DFT results

Within r2SCAN, the Pb2Sn2S3Te (100) surface in P-1 (6.9 Å slab) (remark: doubtful: the cell's symmetry or starting geometry may have kept it from a lower structure) is found to have a vertical distance between the film's topmost and bottommost nuclei of 6.082 angstrom and a shortest interatomic distance d_min of 2.565 angstrom.
the BaLaPd2Sb2 (11-20) surface in P-3m1 (9.1 Å slab) was studied in r2SCAN+SOC, where its WF equals 3.46 eV.
the MnFe3Co2 (010) surface in Cmmm (11.9 Å slab) was studied in r2SCAN+rVV10 (remark: doubtful: it includes the strain energy of another functional's geometry), where its specific surface energy equals 3.02 J/m2.
Within MS-PBEl, SrCaGa2 in Amm2 is found to have a calculated VBM–CBM gap of 0.00 eV.